DFT results

compound	space group	functional	result
Ni6CuSn	P-6m2	r²SCAN	E_form 0.01 eV per atom
orthorhombic Sr2F5	Ibam	r²SCAN	average QTAIM atomic volume of Sr 15.5 Å3; average QTAIM atomic volume of F 13.4 Å3
triclinic C16H15FN2O4	P-1	r2SCAN+rVV10	atomic volume 9.7 Å³ per atom
orthorhombic RbAuThS3	Cmcm	r2SCAN+rVV10	formation energy relative to the convex hull 18 meV atom⁻¹; cohesive energy 4.95 eV per atom; density ρ 6.37 g/cm³; formation enthalpy with spin-orbit coupling -1.572 eV per atom